Crystal; Case; Theory; Remark; Arrhenius parameter Ea of molecular desorption at 400 °C [eV]; log10(k_des/s⁻¹) for molecular desorption at 250 °C; log10(k_des/s⁻¹) for molecular desorption at 400 °C; log10(k_des/s⁻¹) for molecular desorption at 550 °C
OH-terminated amorphous HfO2 (6.7 OH nm⁻²); "MoCl5 adsorbed on a full inhibitor layer of bis(dimethylamino)dimethylsilane (bound by SiMe2(NMe2)2 + H* → SiC4H12N* + C2H7N; 1.7 per nm²), less one molecule per cell,, 1.19 nm² cell"; transition-state theory on HSE06-D3(BJ)//r²SCAN+rVV10; "not checked against measurements; its electronic state is in doubt; one patch of a glass that a learned potential made; with estimated vibrations"; 1.05; 8.9; 11.2; 12.6